Calculations on Feᵢ diffusion in hexagonal AlCTi₂ (#194) with DFT (r2SCAN) yield a magnetic moment of Fe (in the lowest state) of 2.27 μB, a relaxation volume (in the lowest state) of 8.5 Å³, a shortest Fe-Al distance (in the lowest state) of 2.26 Å and a shortest Fe-Ti distance (in the lowest state) of 2.62 Å.